r2SCAN molecular dynamics run on initially bare wurtzite ZnO(10-10), then modified (O replaced by 2 F: 0.7 per nm²), recoil ejection of Zn from the surface, kick along the outward normal to the Zn atom, which has 2 Zn-O and 2 Zn-F bonds to the surface and lies 1.36 Å below the highest atom, 1.34 nm² cell at 0 K (remark: not checked against measurements) finished: estimated outward kinetic energy Ek retained by ZnF after ejection by a recoil of 9.324 eV = 0.39 eV, estimated outward kinetic energy Ek retained by ZnF after ejection by a recoil of 9.837 eV = 0.93 eV, estimated outward kinetic energy Ek retained by ZnF after ejection by a recoil of 11.02 eV = 1.85 eV